According to r2SCAN+rVV10, neodymium ditelluride (space group P4/nmm) has a bulk modulus of 62 GPa. According to DFT-r2SCAN, Cs2NaAlF6 (space group Fm-3m) has a bulk modulus of 44 GPa. At the r2SCAN+U level, SrV₄O₈ (space group C2/m) shows a bulk modulus of 83 GPa. At the r2SCAN+rVV10 level, SiAsSe (space group C2/m) shows a bulk modulus of 25 GPa. At the r2SCAN+rVV10 level, Zn₃BeTe₄ (space group P4̄3m) shows a bulk modulus of 54 GPa. According to DFT-r2SCAN, Hf₅CuBi₃ (space group P6₃/mcm) has a bulk modulus of 120 GPa. At the DFT-r2SCAN level, NaYS2 (space group R-3m) shows a bulk modulus of 49 GPa. At the r2SCAN+U level, NiTiTeO₆ (space group P4₂nm) shows a bulk modulus of 198 GPa. At the DFT-r2SCAN level, Fe4Al3Si (space group I4/mmm) shows a bulk modulus of 103 GPa. According to DFT-r2SCAN, Ba₅Y₈Mn₄O₂₁ (space group I4/m) has a bulk modulus of 125 GPa. According to DFT-r2SCAN, Nd₂LuOs₂ (space group Immm) has a bulk modulus of 91 GPa. At the DFT-r2SCAN level, Zr3TiN4 (space group R-3m) shows a bulk modulus of 266 GPa. According to DFT-r2SCAN, GaIr₂O₆ (space group P321) has a bulk modulus of 255 GPa. According to r2SCAN+rVV10, SnP₂S₆ (space group R3) has a bulk modulus of 25 GPa. At the DFT-r2SCAN level, SrSc₂F₈ (space group I4̄2m) shows a bulk modulus of 76 GPa. According to DFT-r2SCAN, RuIrO₄ (space group Cmmm) has a bulk modulus of 285 GPa.